First-principles data

formula	symmetry	case	method	DOS at EF [states/(eV atom)]
tungsten (W)	Im-3m, #229	Ta randomly substituted for W, defect-to-lattice-site ratio 12.0:100	PBEsol	0.37
cobalt disilicide (CoSi2)	Fm-3m, #225	Cu randomly substituted for Co, 2.9 defects per 100 lattice sites, i.e. 9% of the Co sublattice	PBEsol	0.28